Computed values

We ran DFT-PBEsol on CsCaP (P4/nmm) (at 8 GPa) (remark: doubtful) and found that its orientationally averaged electronic relative permittivity ε_r,∞ is 6.827 and its directionally averaged long-wavelength refractive index is 2.613.
We ran DFT-PBEsol on In7AlP8 (F-43m) (remark: doubtful) and found that its orientationally averaged electronic relative permittivity ε_r,∞ is 10.83, its isotropic average of the lattice thermal conductivity tensor at 300 K is 33.35 W m⁻¹ K⁻¹, its average κ_L at 300 K (isotopically pure) is 33.55 W m⁻¹ K⁻¹ and its directionally averaged long-wavelength refractive index is 3.291.